First-principles data

| compound | case | functional | remark | average Br–Sn ICOHP of added Br bonded to 1 Sn [eV] | mean bromine–tin bond order (ICOBI) for added bromine bound to 1 Sn |
|---|---|---|---|---|---|
| initially bare rutile SnO2(110), after replacing 1.6 O per nm² by 2 Br each | 1.29 nm² cell | r²SCAN+rVV10 | from a provisional projection; sensitive to the slab's thickness | -5.20 | 0.78 |